Computed values

Task: estimate the rev-vdW-DF2 result for the reaction Ni(CH2CHCH2)2(g) + 4 SiH3N(CH3)2(g) → NiSi2(s) + 2 SiH3CH2CHCH2(g) + 4 HN(CH3)2(g) + H2(g) (remark: this method missed its lab check, putting depositions too far uphill).
Answer: electronic energy change of the reaction, ΔE -1.59 eV, reaction Gibbs energy at 200 °C with all gaseous species at partial pressures of 1 bar -2.58 eV, reaction Gibbs energy at 300 °C with all gaseous species at partial pressures of 1 bar -2.84 eV and reaction Gibbs energy at 400 °C with all gaseous species at partial pressures of 1 bar -3.10 eV

Task: estimate the LAK on r2SCAN geometries result for an In atom (bonded to 6 O at 2.03 to 2.64 Å) in amorphous oxide of In and Zn in the atomic ratio 1:1 (pristine structure from quench run 6) (remark: such values missed their lab check, which had only other elements; a learned potential made the glass).
Answer: ¹¹⁵In quadrupolar coupling constant C_Q -381 MHz

Q: What does HISS give for the boron-vacancy pair (B(C)–V(Si)) in 4H-SiC (hexagonal-site C plus hexagonal-site Si, spin moment 0 μB at q = +1, 1 μB at q = 0) (remark: one charge is never the lowest (negative U); the same atoms are lower as another defect; the spin is unsure; it has rearranged away from the named sites; the carrier changes its orbital on the way; such barriers missed their lab check, and real ones can be far lower)?
A: The E_b (Marcus), electron capture, q = +1 is 0.11 eV and the Marcus-theory energy barrier to hole capture, initial charge 0 is 1.59 eV.

Task: estimate the PBEsol result for the band of the symmetric Si-C stretch of CH3 bonded to Si (mixed with the symmetric Si-O stretch of O bonded to two Si; one mode per cell) at the reacting site after the step O-H* + SiMe3(NMe2) → O-SiMe3* + HNMe2 on α-quartz SiO2(0001) with 9.7 geminal silanols per nm² (1.4 nm² cell) (remark: not checked against measurements; the product may have lower forms; less sure, as it couples to atoms that were held; rough, from few k-points).
Answer: IR band intensity per simulation cell (sum over both field directions parallel to the surface) 23 km/mol